1. gaseous TeH(NEtMe), name: (ethylmethylamido)hydridotellurium: binary-encounter-Bethe (BEB) theory on G0W0 levels//ωB97X-D3(BJ) (remark: not checked against measurements) total ionisation cross section σ_ion for 70 eV electrons 17.4 Å², total ionisation cross section σ_ion for 100 eV electrons 16.5 Å², total ionisation cross section σ_ion for 200 eV electrons 12.6 Å², total ionisation cross section σ_ion for 500 eV electrons 7.20 Å², total ionisation cross section σ_ion for 1000 eV electrons 4.32 Å²
2. gaseous MoOBr3, name: tribromooxomolybdenum: binary-encounter-Bethe (BEB) theory on G0W0 levels//ωB97X-D3(BJ) (remark: not checked against measurements) total ionisation cross section σ_ion for 70 eV electrons 18.4 Å², total ionisation cross section σ_ion for 100 eV electrons 17.6 Å², total ionisation cross section σ_ion for 200 eV electrons 13.6 Å², total ionisation cross section σ_ion for 500 eV electrons 7.83 Å², total ionisation cross section σ_ion for 1000 eV electrons 4.71 Å²
3. gaseous NbCl5(PMe3), name: pentachloro(trimethylphosphine)niobium: binary-encounter-Bethe (BEB) theory on Hartree-Fock orbitals with an ωB97M-V threshold (remark: not checked against measurements) total ionisation cross section σ_ion for 70 eV electrons 30.3 Å², total ionisation cross section σ_ion for 100 eV electrons 29.3 Å², total ionisation cross section σ_ion for 200 eV electrons 22.9 Å², total ionisation cross section σ_ion for 500 eV electrons 13.2 Å², total ionisation cross section σ_ion for 1000 eV electrons 7.98 Å²
4. gaseous SbH2(SMe), name: dihydrido(methanethiolato)antimony: binary-encounter-Bethe (BEB) theory on G0W0 levels//ωB97X-D3(BJ) (remark: not checked against measurements) total ionisation cross section σ_ion for 70 eV electrons 13.0 Å², total ionisation cross section σ_ion for 100 eV electrons 12.0 Å², total ionisation cross section σ_ion for 200 eV electrons 8.87 Å², total ionisation cross section σ_ion for 500 eV electrons 4.92 Å², total ionisation cross section σ_ion for 1000 eV electrons 2.91 Å²
5. gaseous Se(SiH3)2, name: bis(silyl)selenium: binary-encounter-Bethe (BEB) theory on G0W0 levels//ωB97X-D3(BJ) (remark: not checked against measurements) total ionisation cross section σ_ion for 70 eV electrons 13.6 Å², total ionisation cross section σ_ion for 100 eV electrons 12.5 Å², total ionisation cross section σ_ion for 200 eV electrons 9.11 Å², total ionisation cross section σ_ion for 500 eV electrons 4.99 Å², total ionisation cross section σ_ion for 1000 eV electrons 2.94 Å²
6. gaseous TaCl4(OPh), name: tetrachloro(phenoxo)tantalum: binary-encounter-Bethe (BEB) theory on G0W0 levels//ωB97X-D3(BJ) (remark: not checked against measurements) total ionisation cross section σ_ion for 70 eV electrons 32.8 Å², total ionisation cross section σ_ion for 100 eV electrons 31.8 Å², total ionisation cross section σ_ion for 200 eV electrons 25.0 Å², total ionisation cross section σ_ion for 500 eV electrons 14.6 Å², total ionisation cross section σ_ion for 1000 eV electrons 8.79 Å²
7. gaseous GaMe3(py), name: trimethyl(pyridine)gallium: binary-encounter-Bethe (BEB) theory on Hartree-Fock orbitals with an ωB97M-V threshold (remark: not checked against measurements) total ionisation cross section σ_ion for 70 eV electrons 23.9 Å², total ionisation cross section σ_ion for 100 eV electrons 23.4 Å², total ionisation cross section σ_ion for 200 eV electrons 18.7 Å², total ionisation cross section σ_ion for 500 eV electrons 11.2 Å², total ionisation cross section σ_ion for 1000 eV electrons 6.87 Å²
8. gaseous TeH(OMe), name: hydrido(methoxo)tellurium: binary-encounter-Bethe (BEB) theory on G0W0 levels//ωB97X-D3(BJ) (remark: not checked against measurements) total ionisation cross section σ_ion for 70 eV electrons 10.5 Å², total ionisation cross section σ_ion for 100 eV electrons 9.96 Å², total ionisation cross section σ_ion for 200 eV electrons 7.70 Å², total ionisation cross section σ_ion for 500 eV electrons 4.44 Å², total ionisation cross section σ_ion for 1000 eV electrons 2.67 Å²
9. gaseous In(SH)3, name: tris(sulfanyl)indium: binary-encounter-Bethe (BEB) theory on G0W0 levels//ωB97X-D3(BJ) (remark: not checked against measurements) total ionisation cross section σ_ion for 70 eV electrons 16.6 Å², total ionisation cross section σ_ion for 100 eV electrons 15.7 Å², total ionisation cross section σ_ion for 200 eV electrons 12.1 Å², total ionisation cross section σ_ion for 500 eV electrons 7.00 Å², total ionisation cross section σ_ion for 1000 eV electrons 4.24 Å²
10. gaseous ZrPh(OMe)3, name: trimethoxo(phenyl)zirconium: binary-encounter-Bethe (BEB) theory on G0W0 levels//ωB97X-D3(BJ) (remark: not checked against measurements) total ionisation cross section σ_ion for 70 eV electrons 34.4 Å², total ionisation cross section σ_ion for 100 eV electrons 33.6 Å², total ionisation cross section σ_ion for 200 eV electrons 26.9 Å², total ionisation cross section σ_ion for 500 eV electrons 15.9 Å², total ionisation cross section σ_ion for 1000 eV electrons 9.69 Å²
11. gaseous ZrF2(NMe2)2, name: bis(dimethylamido)difluorozirconium: binary-encounter-Bethe (BEB) theory on G0W0 levels//ωB97X-D3(BJ) (remark: not checked against measurements) total ionisation cross section σ_ion for 70 eV electrons 23.1 Å², total ionisation cross section σ_ion for 100 eV electrons 23.0 Å², total ionisation cross section σ_ion for 200 eV electrons 19.0 Å², total ionisation cross section σ_ion for 500 eV electrons 11.5 Å², total ionisation cross section σ_ion for 1000 eV electrons 7.03 Å²
12. gaseous GaMe2(CH2SiMe3), name: dimethyl(trimethylsilylmethyl)gallium: binary-encounter-Bethe (BEB) theory on G0W0 levels//ωB97X-D3(BJ) (remark: not checked against measurements) total ionisation cross section σ_ion for 70 eV electrons 26.2 Å², total ionisation cross section σ_ion for 100 eV electrons 25.1 Å², total ionisation cross section σ_ion for 200 eV electrons 19.7 Å², total ionisation cross section σ_ion for 500 eV electrons 11.6 Å², total ionisation cross section σ_ion for 1000 eV electrons 7.08 Å²
13. gaseous B(vinyl), name: vinylboron: binary-encounter-Bethe (BEB) theory on G0W0 levels//ωB97X-D3(BJ) (remark: not checked against measurements) total ionisation cross section σ_ion for 70 eV electrons 7.25 Å², total ionisation cross section σ_ion for 100 eV electrons 6.92 Å², total ionisation cross section σ_ion for 200 eV electrons 5.34 Å², total ionisation cross section σ_ion for 500 eV electrons 3.07 Å², total ionisation cross section σ_ion for 1000 eV electrons 1.85 Å²
14. gaseous PtMe3(NH2), name: amidotrimethylplatinum: binary-encounter-Bethe (BEB) theory on Hartree-Fock orbitals with an ωB97M-V threshold (remark: not checked against measurements) total ionisation cross section σ_ion for 70 eV electrons 17.6 Å², total ionisation cross section σ_ion for 100 eV electrons 17.3 Å², total ionisation cross section σ_ion for 200 eV electrons 13.9 Å², total ionisation cross section σ_ion for 500 eV electrons 8.22 Å², total ionisation cross section σ_ion for 1000 eV electrons 5.00 Å²
15. gaseous Sc(SiH3)Cl2, name: dichloro(silyl)scandium: binary-encounter-Bethe (BEB) theory on G0W0 levels//ωB97X-D3(BJ) (remark: not checked against measurements) total ionisation cross section σ_ion for 70 eV electrons 15.4 Å², total ionisation cross section σ_ion for 100 eV electrons 14.5 Å², total ionisation cross section σ_ion for 200 eV electrons 11.0 Å², total ionisation cross section σ_ion for 500 eV electrons 6.23 Å², total ionisation cross section σ_ion for 1000 eV electrons 3.72 Å²
16. gaseous MoBr2(CO)4, name: dibromotetracarbonylmolybdenum: binary-encounter-Bethe (BEB) theory on G0W0 levels//ωB97X-D3(BJ) (remark: not checked against measurements) total ionisation cross section σ_ion for 70 eV electrons 25.9 Å², total ionisation cross section σ_ion for 100 eV electrons 25.3 Å², total ionisation cross section σ_ion for 200 eV electrons 20.3 Å², total ionisation cross section σ_ion for 500 eV electrons 12.1 Å², total ionisation cross section σ_ion for 1000 eV electrons 7.37 Å²
17. gaseous GaMe3(NHMe2), name: (dimethylamine)trimethylgallium: binary-encounter-Bethe (BEB) theory on G0W0 levels//ωB97X-D3(BJ) (remark: not checked against measurements) total ionisation cross section σ_ion for 70 eV electrons 22.1 Å², total ionisation cross section σ_ion for 100 eV electrons 21.5 Å², total ionisation cross section σ_ion for 200 eV electrons 17.2 Å², total ionisation cross section σ_ion for 500 eV electrons 10.3 Å², total ionisation cross section σ_ion for 1000 eV electrons 6.34 Å²
18. gaseous InH(OH), name: hydrido(hydroxo)indium: binary-encounter-Bethe (BEB) theory on G0W0 levels//ωB97X-D3(BJ) (remark: not checked against measurements) total ionisation cross section σ_ion for 70 eV electrons 7.07 Å², total ionisation cross section σ_ion for 100 eV electrons 7.04 Å², total ionisation cross section σ_ion for 200 eV electrons 5.92 Å², total ionisation cross section σ_ion for 500 eV electrons 3.71 Å², total ionisation cross section σ_ion for 1000 eV electrons 2.32 Å²
19. gaseous Hf(iPr)(OMe)3, name: isopropyltrimethoxohafnium: binary-encounter-Bethe (BEB) theory on G0W0 levels//ωB97X-D3(BJ) (remark: not checked against measurements) total ionisation cross section σ_ion for 70 eV electrons 29.0 Å², total ionisation cross section σ_ion for 100 eV electrons 28.4 Å², total ionisation cross section σ_ion for 200 eV electrons 22.8 Å², total ionisation cross section σ_ion for 500 eV electrons 13.5 Å², total ionisation cross section σ_ion for 1000 eV electrons 8.23 Å²
20. gaseous NiO, name: nickel monoxide: binary-encounter-Bethe (BEB) theory on Hartree-Fock orbitals with an ωB97M-V threshold (remark: not checked against measurements; its ionization threshold is unsure) total ionisation cross section σ_ion for 70 eV electrons 5.37 Å², total ionisation cross section σ_ion for 100 eV electrons 5.41 Å², total ionisation cross section σ_ion for 200 eV electrons 4.71 Å², total ionisation cross section σ_ion for 500 eV electrons 3.10 Å², total ionisation cross section σ_ion for 1000 eV electrons 2.00 Å²
21. gaseous MoCl5(thf), name: pentachloro(tetrahydrofuran)molybdenum: binary-encounter-Bethe (BEB) theory on Hartree-Fock orbitals with an ωB97M-V threshold (remark: not checked against measurements; its ionization threshold is unsure) total ionisation cross section σ_ion for 70 eV electrons 29.5 Å², total ionisation cross section σ_ion for 100 eV electrons 28.9 Å², total ionisation cross section σ_ion for 200 eV electrons 23.0 Å², total ionisation cross section σ_ion for 500 eV electrons 13.5 Å², total ionisation cross section σ_ion for 1000 eV electrons 8.19 Å²
22. gaseous MoO2(OEt), name: ethoxodioxomolybdenum: binary-encounter-Bethe (BEB) theory on G0W0 levels//ωB97X-D3(BJ) (remark: not checked against measurements) total ionisation cross section σ_ion for 70 eV electrons 14.9 Å², total ionisation cross section σ_ion for 100 eV electrons 14.9 Å², total ionisation cross section σ_ion for 200 eV electrons 12.5 Å², total ionisation cross section σ_ion for 500 eV electrons 7.62 Å², total ionisation cross section σ_ion for 1000 eV electrons 4.70 Å²
23. gaseous Fe(NO)2, name: dinitrosyliron: binary-encounter-Bethe (BEB) theory on Hartree-Fock orbitals with an ωB97M-V threshold (remark: not checked against measurements; its ionization threshold is unsure; spin-contaminated) total ionisation cross section σ_ion for 70 eV electrons 8.29 Å², total ionisation cross section σ_ion for 100 eV electrons 8.59 Å², total ionisation cross section σ_ion for 200 eV electrons 7.61 Å², total ionisation cross section σ_ion for 500 eV electrons 4.94 Å², total ionisation cross section σ_ion for 1000 eV electrons 3.14 Å²
24. gaseous Ru(EtCp)Me(CO)2, name: dicarbonyl(ethylcyclopentadienyl)(methyl)ruthenium: binary-encounter-Bethe (BEB) theory on G0W0 levels//ωB97X-D3(BJ) (remark: not checked against measurements) total ionisation cross section σ_ion for 70 eV electrons 33.2 Å², total ionisation cross section σ_ion for 100 eV electrons 32.5 Å², total ionisation cross section σ_ion for 200 eV electrons 26.2 Å², total ionisation cross section σ_ion for 500 eV electrons 15.5 Å², total ionisation cross section σ_ion for 1000 eV electrons 9.47 Å²
25. gaseous WF2(OH), name: difluoro(hydroxo)tungsten: binary-encounter-Bethe (BEB) theory on G0W0 levels//ωB97X-D3(BJ) (remark: not checked against measurements; a ground state's spin is unsure) total ionisation cross section σ_ion for 70 eV electrons 9.42 Å², total ionisation cross section σ_ion for 100 eV electrons 9.63 Å², total ionisation cross section σ_ion for 200 eV electrons 8.33 Å², total ionisation cross section σ_ion for 500 eV electrons 5.27 Å², total ionisation cross section σ_ion for 1000 eV electrons 3.29 Å²
26. gaseous ZrCpBr3, name: tribromo(cyclopentadienyl)zirconium: binary-encounter-Bethe (BEB) theory on G0W0 levels//ωB97X-D3(BJ) (remark: not checked against measurements) total ionisation cross section σ_ion for 70 eV electrons 28.8 Å², total ionisation cross section σ_ion for 100 eV electrons 27.3 Å², total ionisation cross section σ_ion for 200 eV electrons 20.8 Å², total ionisation cross section σ_ion for 500 eV electrons 11.9 Å², total ionisation cross section σ_ion for 1000 eV electrons 7.13 Å²
27. gaseous TaCl4(SMe), name: tetrachloro(methanethiolato)tantalum: binary-encounter-Bethe (BEB) theory on G0W0 levels//ωB97X-D3(BJ) (remark: not checked against measurements) total ionisation cross section σ_ion for 70 eV electrons 25.1 Å², total ionisation cross section σ_ion for 100 eV electrons 23.9 Å², total ionisation cross section σ_ion for 200 eV electrons 18.4 Å², total ionisation cross section σ_ion for 500 eV electrons 10.5 Å², total ionisation cross section σ_ion for 1000 eV electrons 6.29 Å²
28. gaseous PCl2(NEt2), name: dichloro(diethylamino)phosphine: binary-encounter-Bethe (BEB) theory on G0W0 levels//ωB97X-D3(BJ) (remark: not checked against measurements) total ionisation cross section σ_ion for 70 eV electrons 24.2 Å², total ionisation cross section σ_ion for 100 eV electrons 23.3 Å², total ionisation cross section σ_ion for 200 eV electrons 18.1 Å², total ionisation cross section σ_ion for 500 eV electrons 10.5 Å², total ionisation cross section σ_ion for 1000 eV electrons 6.28 Å²
29. gaseous Si(vinyl)F2, name: difluoro(vinyl)silicon: binary-encounter-Bethe (BEB) theory on G0W0 levels//ωB97X-D3(BJ) (remark: not checked against measurements) total ionisation cross section σ_ion for 70 eV electrons 9.63 Å², total ionisation cross section σ_ion for 100 eV electrons 9.70 Å², total ionisation cross section σ_ion for 200 eV electrons 8.12 Å², total ionisation cross section σ_ion for 500 eV electrons 4.99 Å², total ionisation cross section σ_ion for 1000 eV electrons 3.09 Å²
30. gaseous PMe2(OtBu), name: (tert-butoxy)dimethylphosphine: binary-encounter-Bethe (BEB) theory on G0W0 levels//ωB97X-D3(BJ) (remark: not checked against measurements) total ionisation cross section σ_ion for 70 eV electrons 23.7 Å², total ionisation cross section σ_ion for 100 eV electrons 22.9 Å², total ionisation cross section σ_ion for 200 eV electrons 18.0 Å², total ionisation cross section σ_ion for 500 eV electrons 10.5 Å², total ionisation cross section σ_ion for 1000 eV electrons 6.33 Å²
31. gaseous InH3(SMe2), name: (dimethyl sulfide)trihydridoindium: binary-encounter-Bethe (BEB) theory on G0W0 levels//ωB97X-D3(BJ) (remark: not checked against measurements) total ionisation cross section σ_ion for 70 eV electrons 15.9 Å², total ionisation cross section σ_ion for 100 eV electrons 15.2 Å², total ionisation cross section σ_ion for 200 eV electrons 12.0 Å², total ionisation cross section σ_ion for 500 eV electrons 7.04 Å², total ionisation cross section σ_ion for 1000 eV electrons 4.29 Å²
32. gaseous SiF(NH2)2, name: diamidofluorosilicon: binary-encounter-Bethe (BEB) theory on G0W0 levels//ωB97X-D3(BJ) (remark: not checked against measurements) total ionisation cross section σ_ion for 70 eV electrons 9.54 Å², total ionisation cross section σ_ion for 100 eV electrons 9.47 Å², total ionisation cross section σ_ion for 200 eV electrons 7.77 Å², total ionisation cross section σ_ion for 500 eV electrons 4.69 Å², total ionisation cross section σ_ion for 1000 eV electrons 2.88 Å²